{"formula": "the gas-phase dissociative ionization e⁻ + VOBr3 → VBr3 + O⁺ + 2 e⁻", "xc": "CCSD(T)//ωB97X-D3(BJ)", "remark": "not checked against measurements; some of this molecule's thresholds have a large triples correction", "thermodynamic energy threshold E_thr at 0 K [eV]": 19.61}
{"formula": "the gas-phase dissociative electron attachment e⁻ + InCl(OiPr) → InCl + OiPr⁻", "xc": "r²SCAN-D4//ωB97X-D3(BJ)", "remark": "not checked against measurements", "thermodynamic energy threshold E_thr at 0 K [eV]": -0.45}